Formula & Case & Method & Remark & Result \\
\hline
W native oxide, modeled as a-WO$_{3}$ with 4.1 OH/nm² & reaction O-[C5H13O2Si]* + MoO2Cl2 → O-MoO2Cl* + [C5H13O2Si]Cl at a full inhibitor layer of trimethoxy(propyl)silane (bound by Si(nPr)(OMe)3 + H* → SiC5H13O2* + CH4O; 2.0 per nm²), 1.46 nm² periodic slab model & r²SCAN+rVV10 & an unconfirmed saddle; one patch of a glass that a learned potential made & reacting Si-Cl distance at the transition state 3.13 Å; reacting Mo-O distance at the transition state 2.67 Å; reacting Si-O distance at the transition state 2.06 Å; reacting Mo-Cl distance at the transition state 2.43 Å \\
amorphous SiO2 with 4.1 OH per nm² & reaction O-[C10H23Si]* + HfCl4 → O-HfCl3* + [C10H23Si]Cl at a full inhibitor layer of (dimethylamino)dimethyl(octyl)silane (bound by SiMe2(nOct)(NMe2) + H* → SiC10H23* + C2H7N; 2.8 per nm²), 1.45 nm² cell & r²SCAN+rVV10 & an unconfirmed saddle; one patch of a glass that a learned potential made; the slab has a lower form & reacting Si-Cl distance at the transition state 2.36 Å; reacting Hf-O distance at the transition state 2.17 Å; reacting Si-O distance at the transition state 2.22 Å; reacting Hf-Cl distance at the transition state 2.46 Å \\
amorphous Al$_{2}$O$_{3}$ with 7.2×10¹⁴ OH/cm² & reaction O-[C5H10F3Si]* + MoO2Cl2 → O-MoO2Cl* + [C5H10F3Si]Cl at a full inhibitor layer of (dimethylamino)dimethyl(3,3,3-trifluoropropyl)silane (bound by SiMe2(C2H4CF3)(NMe2) + H* → SiC5H10F3* + C2H7N; 1.8 per nm²), less one molecule per cell,, 1.11 nm² periodic slab model & r²SCAN+rVV10 & one patch of a glass that a learned potential made; the slab has a lower form & reacting Si-Cl distance at the transition state 2.42 Å; reacting Mo-O distance at the transition state 1.99 Å; reacting Si-O distance at the transition state 1.99 Å; reacting Mo-Cl distance at the transition state 2.47 Å \\